Simulation summary

## Mn6Fe3Se10 (space group C222), transition: Curie
r2SCAN linear response, mean field results
mean-field T_C from linear-response exchange parameters: 678 K

## TlSnF3 (space group P21)
r2SCAN+rVV10 results
atomic volume: 18.4 A^3/atom